hybrid DFT (HSE06) gives HfZrMo<sub>4</sub>O<sub>16</sub> (C2/m, monoclinic) (+3% uniaxial strain along [100], other dimensions held) a calculated E<sub>g</sub> (direct) of 4.408 eV.
DFT (PBEsol) predicts that Co2Pt2Ni (Imm2) (-2.25% biaxial strain in the (001) plane, other dimensions held) (remark: doubtful) has an E(ε) − E(0) of 24.02 meV atom⁻¹.
DFT (PBEsol) gives Ti<sub>3</sub>Si<sub>3</sub>CN<sub>5</sub> (P3m1, trigonal) a formation energy from the elements of -1.04 eV per atom.
DFT (PBEsol) predicts that BaAuZn<sub>2</sub>Si (I4mm, tetragonal) (remark: without LO-TO splitting) has a highest Γ-point phonon frequency of 263 cm⁻¹.